formula, space group, case, functional, remark, result
β-Si3N4, P63/m, "C on Si's site next to P on Si's site, charge -1, atom: N with 1 P at 1.54 Å and 1 Si at 1.66 Å, 1.5 Å from the defect", PBEsol ΔSCF on r2SCAN geometries, such values missed their lab check, N 1s core-level shift relative to the same site in the perfect crystal -1.64 eV; N 1s core-level binding energy shift relative to the average over N sites in the perfect crystal -1.54 eV
a-InGaZnO (In:Ga:Zn = 10:1:1), -, "O atom (bonded to 3 In and 1 Zn; to 2 In and 1 Zn without the defect; 2.65 Å from the defect) at interstitial H (charge -1; as H on metal; nearest metals Zn at 1.8 Å, In at 2.0 Å, In at 2.1 Å, Zn at 3.2 Å and In at 3.3 Å)", LAK on r2SCAN geometries, such values missed their lab check; a learned potential made the glass; usually not the lowest form at this charge, nuclear quadrupole coupling constant C_Q of ¹⁷O 2.22 MHz